DFT results

With r2SCAN+rVV10 with HSE06 band edges, we obtain for Fm-3m CaF2(111) on P-3m1 TiS2(0001) a valence band step from the substrate to the film of -3.29 eV and a conduction band step from the substrate to the film of 5.59 eV.
With r2SCAN+rVV10 with HSE06 band edges, we obtain for a cubic CaS(100)/tetragonal ThOS(001) heterostructure a valence band step from the substrate to the film of 0.131 eV and a conduction band step from the substrate to the film of 1.68 eV.
With r2SCAN+rVV10 with HSE06 band edges, we obtain for a hexagonal MoS2(0001)/orthorhombic MoO3(100) heterostructure a valence band step from the substrate to the film of 2.83 eV and a conduction band step from the substrate to the film of 1.07 eV.
Calculations on a cubic Na2S(111)/cubic Na2Se(111) heterostructure with r2SCAN+rVV10 with HSE06 band edges yield a valence band step from the substrate to the film of -0.520 eV and a conduction band step from the substrate to the film of 0.118 eV.
Calculations on a cubic NaBr(100)/cubic RbH(100) heterostructure with r2SCAN+rVV10 with HSE06 band edges yield a valence band step from the substrate to the film of -0.834 eV and a conduction band step from the substrate to the film of 0.602 eV.
With r2SCAN+rVV10 with HSE06 band edges, we obtain for I4mm Pb2ZrTiO6(110) [perovskite (100)] on F-43m SiGe(110) a valence band step from the substrate to the film of -2.77 eV.
Calculations on Fm-3m NaBr(100) on Immm Li2PdO2(001) with r2SCAN+rVV10 with HSE06 band edges yield a valence band step from the substrate to the film of -1.84 eV and a conduction band step from the substrate to the film of 0.249 eV.
With r2SCAN+rVV10 with HSE06 band edges, we obtain for a cubic NaBr(100)/cubic CsF(100) heterostructure, coincidence cell 2 a valence band step from the substrate to the film of 0.658 eV and a conduction band step from the substrate to the film of -1.35 eV.